near-interface C_O in an a-HfO2/a-InGaZnO4 stack, 6.7 Å into the amorphous InGaZnO4 from interface 1
functional: DFT (r2SCAN)
remark: one site in one model; one charge is only metastable; includes a wider rearrangement of the stack; an unsure charge correction; the same calculation in HSE06 missed its lab check
thermodynamic charge-state transition energy (+6/+4) measured from the valence band top of amorphous InGaZnO4: 2.59 eV

Ru substituting for Al at the coincidence interface of Al-terminated θ-CuAl2(001) with O-terminated α-quartz SiO2(0001), substituting for Al 1.7 Å from the interface plane, one solute atom per 1.08 nm², matched at 3:5 surface cells, rotated by 15°, SiO2 strained by 3.5% and -0.4%
functional: DFT (r2SCAN)
remark: not checked against measurements; an idealized interface, with no sites tried inside the SiO2; the partner has distorted; a lower, rearranged form isn't counted; may depend strongly on the coverage; the solute relaxes over 1 Å off that site
impurity segregation energy with respect to a substitutional lattice site in bulk CuAl2 (negative if bound): -0.37 eV

ordered Hf0.5Zr0.5O2 [P-1, triclinic], scandium incorporated on the hafnium sublattice, an ordered alloy
functional: r2SCAN with HSE06 band edges
remark: a further charge may be stable; this method missed its lab check
most positive stable charge: 1 e
lowest thermodynamically stable charge state: -1 e

HfO2/SiO2 on Si0.75Ge0.25(001) strained to Si, Si atom (bonded to 1 H at 1.48 Å, 2 Si at 2.34 to 2.36 Å and 1 Ge at 2.39 Å; bonded to the added H; 1.5 Å into the Si0.75Ge0.25 from the Si0.75Ge0.25/SiO2 interface at the channel's upper face) at a Si vacancy with added 3 H (charge +1; 2.9 Å into the Si0.75Ge0.25 from the Si0.75Ge0.25/SiO2 interface at the channel's upper face) in a stack
functional: hybrid DFT (HSE06)
remark: one small model of the interface; the alloy is an ordered stand-in
q_IAO(Si) in the ground state: -0.06 e

SiGe (F-43m) with V on 6.25% of the Ge sites (1.5×10²¹ cm⁻³), ordered alloy, periodic array of neutral dopants, at the undoped r2SCAN lattice, no spin-orbit coupling
functional: LAK on r2SCAN geometries
remark: not checked against measurements; one dopant per cell can't show mixed charge states
number of valence-band holes per acceptor: 1

amorphous GaZnO_x (Ga/Zn = 1/1), O atom (bonded to 1 Ga and 2 Zn at 1.82 to 1.95 Å) (the 2nd highest in coupling of 3 such), defect-free, quenched sample 5
functional: DFT (r2SCAN)
remark: such values missed their lab check; a learned potential made the glass
¹⁷O C_Q: 4.46 MHz
electric-field-gradient (EFG) asymmetry η: 0.54

hydroxylated anatase TiO2(001), with 4.7 terminal OH per nm², surface Ti atom (bonded to 4 O, and to 2 F of the adsorbate; 1.7 Å below the adsorbate-free surface's top heavy atom) beside reacted NF3 (split into NO (with O from the slab, with no bond to the surface) and 3 × F (on Ti)), coverage 0.78 per nm²
functional: r2SCAN ΔSCF on r2SCAN+rVV10 geometries
remark: its lab check passed, but had no case like this; the real surface's full reconstruction is left out; other products may be lower; less sure, as electrons probably drifted into a level that the hole pulls down; less sure for a transition metal in a compound
binding energy offset of the titanium 2p3/2 photoemission peak from the substrate's own peak: 0.48 eV
core-hole screening contribution to the Ti 2p3/2 BE shift relative to the substrate signal: 0.24 eV

zinc indium gallium oxide ZnInGaO4 [R3m, rhombohedral], manganese incorporated on the zinc sublattice, ordered model, charge +3, 2 unpaired electrons, no free-carrier scattering, averaged over directions
functional: PBEsol (partly with r2SCAN force constants) + T-matrix and Boltzmann transport
remark: the same calculation in r2SCAN missed its lab check on dopants that give free carriers; the defect's scattering is probably a little low; leaves out scattering by the defect's spin or reorientation; the real, disordered material conducts heat much less well
threshold defect concentration (10% decrease in lattice thermal conductivity κ_lat, 300 K): 1.7e+19 cm⁻³
threshold defect concentration (50% decrease in lattice thermal conductivity κ_lat, 300 K): 4e+20 cm⁻³